Ba$_2$LaO$_6$Ta (#148), W at the Ta position (W$_\text{Ta}$), 1 in 4 by GGA-PBEsol (remark: doubtful) => net spin moment of the cell 0.500 μB, largest spin moment on one atom 0.143 μB
ScRuFe2O6 (R3), neutral Fe-on-Sc antisite, 40-atom cell by GGA-PBE (remark: doubtful) => net spin moment of the cell 0.927 μB, largest spin moment on one atom 3.466 μB
GaInSSe (#160), N at the S position (N$_\text{S}$) (next to 3 In), 1 in 8 by r²SCAN+D3(BJ) (remark: doubtful) => net spin moment of the cell 0.994 μB
6H-silicon carbide, vanadium at the Si position (site 2 of 3), 1 in 24 by LDA => net spin moment of the cell 1 μB, largest spin moment on one atom 1.049 μB
Cd$_8$HgS$_2$Se$_{10}$Zn$_3$ (#1), Bi at the Se position (Bi$_\text{Se}$) (site 4 of 10), 1 in 10 by GGA-PBE (remark: doubtful) => net spin moment of the cell 0.111 μB, largest spin moment on one atom 0.021 μB
Cu$_2$GaInO$_4$ (#12), neutral Cu-site vacancy (V$_\text{Cu}$), 32-atom cell by r²SCAN => net spin moment of the cell 1 μB, largest spin moment on one atom 0.156 μB
Al$_5$As$_4$P (#8), neutral As-site vacancy (V$_\text{As}$) (site 4 of 4), 30-atom cell by GGA-PBEsol (remark: doubtful: the moment doesn't fit the electron count, so bands are partly filled on this k-mesh) => net spin moment of the cell 0.715 μB, largest spin moment on one atom 0.030 μB
BiSbTe$_2$ (#156), Pb at the Sb position (Pb$_\text{Sb}$) (site 3 of 3), 1 in 9 by PBE+D3(BJ) (remark: doubtful: the moment doesn't fit the electron count, so bands are partly filled on this k-mesh) => net spin moment of the cell 0.506 μB, largest spin moment on one atom 0.028 μB